Calculated properties

* ZrCoIrIn (No. 216): DFT-r2SCAN reflectance (λ = 450 nm) 48 %, reflectance (λ = 550 nm) 47 %, reflectance (λ = 633 nm) 42 %, reflectance (λ = 650 nm) 41 %